Simulation summary

According to HSE06, orthorhombic Ni4Zr2HfGe2Si2 [Immm, No. 71] has a calculated electronic band gap of 0.0 eV.